{"compound": "(100) surface of β-ZrF4", "system": "ligand transfer F* + CH3COCl → Cl* + CH3COF, which hands Cl to a top Zr atom (originally bonded to 6 F), cell area 1.54 nm²", "method": "rev-vdW-DF2//r²SCAN+rVV10", "remark": "not checked against measurements", "adsorption energy before reaction (negative if bound) [eV]": -1.03, "reaction energy (from the separated reactants to the separated products) [eV]": 0.16, "reaction energy (from the separated reactants to the adsorbed products, before desorption) [eV]": -0.15, "desorption energy of the gaseous product [eV]": 0.32}
{"compound": "SnS-type PbSnSSe monolayer with an upper Sn–Se sublayer and a lower Pb–S sublayer", "system": "relaxed from a polar initial structure", "method": "DFT (r2SCAN)", "remark": "not checked against measurements", "valence band maximum relative to the vacuum above [eV]": -4.726, "conduction band minimum relative to the vacuum above [eV]": -3.273}
{"compound": "aqueous H3PO4–H3O⁺ etching of the Si-O bond of Si(OH)2-O in the ring cluster Si(OH)2O(SiH2O)2 (model of strained SiO2)", "system": "3 additional explicit water molecules, 1 M preassociated etchant, associative pathway", "method": "PBE0-D3(BJ)/SMD//B3LYP-D4", "remark": "this method missed its lab check", "Gibbs energy of the reactant complex relative to the separated reactants (25 °C) [kJ/mol]": 24.0, "Gibbs energy of the first transition state relative to the separated reactants (Si-O forms, 25 °C) [kJ/mol]": 63.5, "Gibbs energy of the first intermediate relative to the separated reactants (adduct, 25 °C) [kJ/mol]": 53.4, "Gibbs energy of the second transition state relative to the separated reactants (2 H transfers, 25 °C) [kJ/mol]": 63.3, "Gibbs energy of the second intermediate relative to the separated reactants (adduct, 25 °C) [kJ/mol]": 57.3, "Gibbs energy of the third transition state relative to the separated reactants (Si-O breaks and 2 H transfers, 25 °C) [kJ/mol]": 65.3}
{"compound": "reaction O2* → 2 O* on Al/Cu-terminated θ-CuAl2(101)", "method": "rev-vdW-DF2", "remark": "not checked against measurements", "reaction energy (each species adsorbed separately) [eV]": -5.11}
{"compound": "hydroxyl-terminated α-Al2O3(0001) (15.3 μ-OH/nm²)", "system": "band of the umbrella of CH3 bonded to Si (3 modes per cell) at the reacting site before the step O-SiMe3* + Al2Me6 → O-Al2Me5* + SiMe4 (earlier: SiMe3(NMe2) binds at O-H and loses NMe2 as HNMe2), simulation cell of 1.4 nm²", "method": "r²SCAN+rVV10", "remark": "such values missed their lab check in r2SCAN+rVV10", "harmonic wavenumber (intensity-weighted mean) [cm-1]": 1246, "harmonic wavenumber with D in place of H [cm-1]": 992}
{"compound": "cubic GaP", "system": "Mn substitutional on Ga (Mn(Ga)), total magnetic moment 4 μB for q = 0 and 5 μB for q = -1", "method": "DD-r²SCAN", "remark": "such barriers missed their lab check, and real ones can be far lower", "Marcus capture barrier (hole capture at charge -1) [eV]": 0.20}
{"compound": "C-doped Pca2₁ Hf0.5Zr0.5O2 with C substituting on 1.56% of the anion sublattice and compensating O vacancies on 1.56% of O sites", "system": "fully relaxed, one Hf16Zr16CO62 SQS, uniform switching through the tetragonal P4_2/nmc structure", "method": "r²SCAN+rVV10", "mean travel of the anions relative to the cations [Å]": 0.500, "effective charge of an anion over its travel [e]": -2.00}
{"compound": "aqueous cleavage of the Ge-Ge bond of GeH3-GeH3 (a cluster model of germanium) by NH2O⁻", "system": "microsolvated by 3 additional H2O, c(etchant) = 1 mol/L, direct path without an adduct", "method": "r²SCAN-D4/SMD//B3LYP-D4", "remark": "this method missed its lab check", "Gibbs energy of the reactant complex relative to the separated reactants (25 °C) [kJ/mol]": 26.6, "Gibbs energy of the intermediate relative to the separated reactants (with the bond broken and a new group on the center, 25 °C) [kJ/mol]": 78.0, "Gibbs energy of the second transition state relative to the separated reactants (Ge-O forms and H transfer, 25 °C) [kJ/mol]": 107.3, "Gibbs energy of the product complex relative to the separated reactants (25 °C) [kJ/mol]": 37.9}
{"compound": "4H-SiC", "system": "Sc–S complex (Sc(Si)–S(C)), 4H polytype, charge +1, C3v symmetry, atom: the defect's S, with 3 Si and 1 Sc as neighbours", "method": "PBEsol at r²SCAN's lattice", "single-atom (Einstein) wavenumber (stiffest axis, with all other atoms held) [cm-1]": 392}
{"compound": "Mg3CdTe4", "space_group": "P-43m", "system": "interstitial B, an ordered alloy", "method": "r²SCAN+rVV10", "remark": "the spin is unsure; a lower state may be missing", "unpaired electrons (charge +3)": 0.0, "unpaired electrons (charge +1)": 0.0, "unpaired electrons (charge 0)": 1, "unpaired electrons (charge -1)": 0.0, "local moment on the B atom (charge 0, in its PAW sphere) [μB]": 0.26}
{"compound": "interstitial H in amorphous In-Si oxide (In:Si = 14:1)", "system": "152-atom sample no. 3", "method": "HSE06 (relaxed in HSE06)", "remark": "a learned potential made the glass; not checked against measurements; the RPA puts such levels lower in energy", "transition level below conduction band (+1/-1, between each charge's most stable site, counting only the hydride at -1) [eV]": -1.06}
{"compound": "CoSi", "space_group": "P2_13", "system": "freestanding 1.75-nm-thick (100)-oriented thin film, from projections on atom-centered spheres, film 32 atomic layers thick, both surfaces ending in Co/Si and cut 0.87 Å above the next Co/Si layer, ordered adsorption of 5.2 N atoms per nm² on the upper one, current flow at 300 K along the in-plane <100> direction that conducts better", "method": "DFT (r2SCAN)", "remark": "magnetic here, unlike the bulk, perhaps spuriously; functionals differ widely on its moments", "share of the ballistic conductance (layer 30 from the top, Si) [%]": 1.6, "share of the ballistic conductance (layer 31 from the top, Si) [%]": 1.5, "share of the ballistic conductance (layer 32 from the top, Co) [%]": 7.6}
{"compound": "amorphous In-Ga oxide (In:Ga = 2:1)", "system": "Ga atom (bonded to 4 O at 1.88 to 1.93 Å), defect-free, quenched sample 8", "method": "LAK on r²SCAN geometries", "remark": "such values missed their lab check; a learned potential made the glass", "quadrupole coupling C_Q of ⁷¹Ga [MHz]": -17.7}
{"compound": "gaseous Si(OMe)3(acac)⁺", "system": "doublet, cation of: (acetylacetonato)trimethoxysilane", "method": "ωB97X-D3(BJ)", "Hirshfeld charge on the Si atom [e]": 0.55, "least positive Hirshfeld charge on one methoxo ligand [e]": -0.09, "most positive Hirshfeld charge on one methoxo ligand [e]": 0.32, "Hirshfeld charge on the acetylacetonato ligand [e]": 0.31, "Hirshfeld spin population on the Si atom": 0.01, "lowest Hirshfeld spin population on one methoxo ligand": 0.03}
{"compound": "splitting of Pt(CO)2* into co-products Pt(CO)* and CO* on the (111) face of platinum", "method": "RPBE//rev-vdW-DF2", "remark": "this method puts whole depositions too far uphill", "reaction energy (each species adsorbed separately) [eV]": -0.13}
{"compound": "reaction Al(C2H5)(MeCp)* → Al(MeCp)* + C2H5* on Al-terminated D023-ZrAl3(110)", "method": "rev-vdW-DF2", "Al-C distance in the transition state (breaking bond) [Å]": 2.28, "magnitude of the transition state's imaginary frequency (rigid slab) [cm-1]": 76, "net Bader charge on the adsorbate in the transition state [e]": -0.76, "zero-point correction to the forward barrier [eV]": -0.02}
{"compound": "gas-phase dissociation Hf(OMe)4(NMe3)⁺ (in loosely held pieces) → Hf(OMe)4 + NMe3⁺", "method": "ωB97M-V//ωB97X-D3(BJ)", "remark": "not checked against measurements", "dissociation energy at 0 K [eV]": 0.77}
{"compound": "the reaction HCHO* → CH2* + O* on Ir(111) precovered with 1.9 (MeCp) per nm²", "system": "1.61 nm² cell", "method": "harmonic transition-state theory on r²SCAN+rVV10//rev-vdW-DF2", "remark": "the same calculation in rev-vdW-DF2 missed its lab check on clean surfaces' barriers; an adsorbed state may be short-lived", "log10 of the backward rate constant in s⁻¹ (300 °C, per site at unit coverages)": 1.8}
{"compound": "gaseous IrCp(vtms)(CO)", "system": "name: carbonyl(cyclopentadienyl)(vinyltrimethylsilane)iridium", "method": "ωB97M-V//ωB97X-D3(BJ)", "C 2p share of the orbital emptied by vertical ionization [%]": 64, "Ir 5d share of the orbital emptied by vertical ionization [%]": 24, "O 2p share of the orbital emptied by vertical ionization [%]": 7, "root-mean-square radius of the orbital emptied by vertical ionization [Å]": 2.2}
{"compound": "atomic N adsorbed on Mo(110) precovered with 1.7 PhEt per nm²", "system": "1.75 nm² cell, PhEt: ethylbenzene", "method": "r²SCAN+rVV10//rev-vdW-DF2", "remark": "the same calculation in rev-vdW-DF2 missed its lab check on clean surfaces; the search may have missed a lower arrangement of the layer", "formation energy (against NH3(g) and H2(g)) [eV]": -1.06}
{"compound": "W_2 on clean InP(110)", "system": "lowest-energy structure found, surface reactions included", "method": "r²SCAN+rVV10", "remark": "this method missed its lab check; an atom lies within the surface; the lowest form lies wholly beneath the top layer; it reacts with the surface, and a lower structure may well be missing", "binding energy per atom against isolated adatoms (positive if bound) [eV]": 0.52, "energy per atom relative to the bulk metal [eV]": 2.43}
{"compound": "Pca2₁ Hf0.5Zr0.5O2 with Sc on 9.38% and V on 9.38% of the cation sites", "system": "unstressed, one Hf13Zr13Sc3V3O64 special quasi-random structure, single-domain, long axis labelled 1, positive 3 along the polarization relative to the fluorite parent phase", "method": "hybrid DFT (HSE06)", "remark": "not checked against measurements; functionals disagree widely", "piezoelectric constant d33,f of a clamped film (along c) [pm/V]": -2.00}
{"compound": "MoC", "space_group": "P-6m2", "system": "Ni substitutional on C (Ni(C))", "method": "DFT (r2SCAN)", "Bader charge of Ni [e]": -0.42, "magnetic moment of Ni [μB]": 0, "relaxation volume [Å³]": 8.3, "shortest Ni-Mo distance [Å]": 2.31, "shortest Ni-C distance [Å]": 2.81}
{"compound": "Pd2Si", "space_group": "P-62m", "system": "Mo substitutional on Si (Mo(Si)), most favorable crystallographically distinct site, rich conditions limited only by the pure elements or spontaneous vacancies, no other intermetallics or compounds included", "method": "optB86b-vdW on r²SCAN geometries", "remark": "not checked against measurements", "solution energy (Pd-rich, Mo from bulk Mo) [eV]": 1.39, "solution energy (Si-rich, Mo from bulk Mo) [eV]": 3.41}
{"compound": "cubic rocksalt (B1) GaN with lithium and tantalum substituting 16.7% and 16.7% of the cations, respectively", "system": "unstressed, disorder represented by a single Ga32Li8Ta8N48 quasirandom cell", "method": "HSE06 on r²SCAN+rVV10 geometries", "remark": "this method missed its lab check", "calculated band gap (counting any defect levels) [eV]": 2.62}
{"compound": "reaction Zr(CH3)2Cp2* → Zr(cyclo[CCHCHCHCH])(CH3)2(Cp)* + H* on Si-terminated ZrSi2(021) (axes c < a < b)", "method": "rev-vdW-DF2", "remark": "a lower path, on which other bonds change too, may exist", "C-H distance in the transition state (breaking bond) [Å]": 1.56, "magnitude of the transition state's imaginary frequency (rigid slab) [cm-1]": 493, "net Bader charge on the adsorbate in the transition state [e]": -1.01, "zero-point correction to the forward barrier [eV]": -0.15}
{"compound": "TiSi2", "space_group": "Cmcm", "system": "oxygen atoms inserted at random interstitial positions, 3.0 per 100 lattice sites, begun on the site that a later DFT search found", "method": "LDA on PBEsol geometries", "change in energy per interstitial (if begun instead on the site that a learned potential chose) [eV]": 0.18}
{"compound": "pristine Ag(111)", "system": "ordered monolayer of the alkyne C10H18 (R-C≡CH → RCC* + ½ H2, R = octyl), grafting density 3.97 molecules/nm², 2 per simulation cell", "method": "BEEF-vdW on rev-vdW-DF2 geometries", "remark": "this kind of calculation missed its lab check; such changes were mostly too negative", "change in work function on coating [eV]": -1.20}
{"compound": "SiCl4* → SiCl3* + Cl* step on CsCl-type RuSi(110) with Ru/Si termination and a tmm precoverage of 2.1 nm⁻²", "system": "0.97 nm² cell, tmm: trimethylenemethane", "method": "optB88-vdW//rev-vdW-DF2", "remark": "the same calculation in rev-vdW-DF2 missed its lab check on clean surfaces' barriers; DFT didn't follow the whole path", "activation barrier from the adsorbed reactant [eV]": 0.74, "energy of the transition state relative to the gas-phase reactant [eV]": 0.09}
{"compound": "otherwise unpassivated Si(001)-(2×1) with Ge in the topmost layer", "system": "reaction GeCl3* → GeCl2* + Cl* (decomposition of an adsorbed fragment; the group's Cl moves to a surface Ge atom that is two bonds from its site, and its Ge atom bonds to a surface Ge atom that is two bonds from its site) at the two atoms of one dimer (Ge-GeCl3 and Ge-Cl), surface supercell of 2.36 nm²", "method": "RPBE//r²SCAN+rVV10", "remark": "not checked against measurements", "reaction energy (to the product, at the best site found) [eV]": -0.31}
{"compound": "reaction HMe-amd* → Me-amd* + H* on Ni/Si-terminated NiSi(010) (axes b < a < c)", "system": "HMe-amd: N,N'-dimethylacetamidine, Me-amd: N,N'-dimethylacetamidinate", "method": "rev-vdW-DF2", "remark": "this method missed its lab check", "activation barrier from the adsorbed reactant [eV]": 0.86, "energy of the transition state relative to the gas-phase reactant [eV]": -1.47}
{"compound": "(0001) face of β-Si3N4 bearing 6.0 NH2 and 6.0 NH per 100 Å²", "system": "reaction N-InMe(NH2)* + NH3 → N-In(NH2)2* + CH4 (co-reactant's ligand exchange; following N-H* + InMe3 → N-InMe2* + CH4 and then N-InMe2* + NH3 → N-InMe(NH2)* + CH4; the grafted In is bonded to one N and two NH2 of the surface), simulation cell of area 1.50 nm²", "method": "r²SCAN+rVV10", "highest occupied level of the slab (after the step, with any gaseous product gone, relative to vacuum) [eV]": -4.48, "lowest unoccupied level of the slab (after the step, with any gaseous product gone, relative to vacuum) [eV]": -0.96, "change in the cell's outward dipole (after the step, with any gaseous product gone, from the surface before the step) [e Å]": -0.01}